Calculations on SiCl4 on clean β-Ga2O3(010) (molecular adsorbate, areal density 0.73 nm⁻²) with RPBE-D3//r2SCAN+rVV10 (remark: not checked against measurements; the surface is metastable, as it has a lower form; at best metastable, as a reacted form is lower in r2SCAN+rVV10) yield an adsorption energy E_ads (negative = exothermic) of -1.36 eV. With ωB97M-V//ωB97X-D3(BJ), we obtain for O-atom loss on electron ionization of gaseous AlOBr (products: AlBr⁺ + O + 2 e⁻) (remark: not checked against measurements) a thermodynamic threshold energy at 0 K of 13.29 eV. With PBEsol, we obtain for Ca-doped SrTiO3 perovskite (4 Ca replacing Sr per 8 f.u.) (epitaxial (111) film, in-plane biaxial strain of 0%, single quasirandom supercell with P1 symmetry, a ≤ b ≤ c in pseudocubic notation) (remark: not checked against measurements) a cell parameter a of 3.845 Å, a b-axis length of 3.853 Å, a cell length c of 3.889 Å and a V per formula unit of 57.61 Å³. Calculations on Si(CH3)3–OSiH3 + H3PO4·H3O⁺ (aqueous Si–O cleavage, low-k OSG cluster model) (reactants plus 3 explicit H2O, preformed etchant complex conc. 1 M, direct non-adduct route) with PBE0-D3(BJ)/SMD//B3LYP-D4 (remark: this method missed its lab check) yield a Δ‡G at 25 °C (greatest increase from the reactants or any preceding local minimum) of 89.2 kJ mol⁻¹ and a log₁₀(k_TST/s⁻¹) per bond (25 °C, [preassociated etchant] = 1 M) of -2.8. Calculations on the reaction (Cp)* → CHCHCHCHCH* on Rh(111) precovered with 4.0 CO per nm² (1.01 nm² of surface per periodic cell) with rev-vdW-DF2 yield a C···C distance in the TS, breaking bond of 1.99 Å, a transition-state imaginary-mode wavenumber with immobile slab atoms, sign dropped of 497 cm^-1, a transition-state net Bader charge of the adsorbate of -0.11 e and a ZPE difference between transition state and initial state of -0.09 eV. Calculations on the tungsten interstitial (W_i) in gallium(III) antimonide (GaSb) with r2SCAN+rVV10 with HSE06 band edges (remark: an unsure finite-size correction; a lower state may be missing; spin-orbit coupling matters here, and is left out; less sure for a partly filled d or f shell; a charge may not be stable) yield a (+2/+1) defect level above the top of the valence band of 0.10 eV and a (+2/+1) defect level below the bottom of the conduction band of 0.78 eV. Calculations on aqueous-phase Ge–F scission of Ge(OH)3-F by H3PO4 (1 M etchant, 3 more waters treated explicitly, associative channel) with B3LYP-D4/C-PCM (remark: this method missed its lab check) yield a ΔG(lower → upper point) at T = 25 °C using the barrier-determining pair from ωB97M-V of 24.4 kJ mol⁻¹. With harmonic transition-state theory on optB88-vdW//rev-vdW-DF2, we obtain for the reaction Al(CH3)3* → Al(CH3)2* + CH3* on Al-terminated γ-TiAl(110) (remark: the same calculation in rev-vdW-DF2 missed its lab check on barriers) a log10 of the forward rate constant in s⁻¹ at 200 °C of 11.8, a log10 of the forward rate constant in s⁻¹ at 300 °C of 11.8, a log10 of the forward rate constant in s⁻¹ at 400 °C of 11.9, a log₁₀(k_−1/s⁻¹), reverse step, per site with θ = 1 for each reacting adsorbate, T = 300 °C of 10.7 and a log10 of the reactive sticking coefficient at 300 °C of 0.0. With r2SCAN-D4/SMD//B3LYP-D4 with no outer waters, we obtain for the aqueous conversion of [Zn(NO3)(OH)(H2O)3] (distorted octahedral, singlet, ligand bound by 2 O) to [Zn(NO3)(OH)(H2O)2] (tetrahedral, singlet, ligand bound by 1 O) (balanced by liquid water; ligand, in any protonation state: nitrate) (remark: not checked against measurements) a standard-state Gibbs free energy change (25 °C) of -2.2 kJ mol⁻¹. With ωB97M-V//ωB97X-D3(BJ), we obtain for gaseous InH2(OEt) (name: ethoxodihydridoindium) a weight of O-centered 2p orbitals in the vertical-ionization hole orbital of 74 %, a weight of C-centered 2p orbitals in the vertical-ionization hole orbital of 12 %, a weight of H-centered 1s orbitals in the vertical-ionization hole orbital of 6 %, a weight of In-centered 5p orbitals in the vertical-ionization hole orbital of 4 % and a root-mean-square radius of the orbital emptied on vertical ionisation of 1.4 Å. With r2SCAN-D4//ωB97X-D3(BJ), we obtain for electron-impact ion-pair formation from gas-phase RuF(CO)4 giving Ru(CO)4⁺ and F⁻ (remark: not checked against measurements) a thermodynamic threshold energy at 0 K of 8.03 eV. Calculations on a regular near-interface Ge-Ge bond in a nitrided-GeO2/Ge(001) stack (1.1 Å into the Ge from interface 2, total charge 0, reaction: among the atoms of Ge-Ge + H2O, a step that breaks Ge-Ge and O-H and forms Ge-H and Ge-H) with RPBE + transition-state theory with a kT/h prefactor (remark: one path at one site in one model; a more direct path may be much lower; not checked against measurements) yield a common logarithm of the forward rate coefficient in s⁻¹, with zero-point correction, at 125 °C of -10.5, a common logarithm of the forward rate coefficient in s⁻¹, with zero-point correction, at 400 °C of -0.7, a log10(k_rev/s⁻¹) with zero-point energy correction at 125 °C of 0.1 and a log10(k_rev/s⁻¹) with zero-point energy correction at 400 °C of 5.6.